Simulation summary

## arsenic(II) sulfide (AsS) (C2/c), P = 1.5 GPa
TASK results
remark: doubtful
mean electron effective mass: 0.83 electron masses

## SrY$_{2}$S$_{3}$ (P-3m1), 33% unlike-species pairs, P3m1 ordering
r2SCAN+rVV10 results
remark: doubtful: a label or description may not fit the structure that was computed
density of states within about 0.4 eV of the Fermi level: 0.344 states/eV per atom

## Nb$_{4}$MoGe$_{3}$ (I4/mcm)
r²SCAN results
density of states within about 0.4 eV of the Fermi level: 0.555 states/eV per atom
shear modulus (Hill average): 106.0 GPa
Young's modulus (Hill average): 270.4 GPa
elastic constant C11: 368.0 GPa
elastic constant C12: 141.3 GPa
elastic constant C13: 107.8 GPa

## C$_{7}$Cl$_{5}$N (Pc)
GW (G0W0 from r2SCAN) results
computed smallest direct gap: 5.453 eV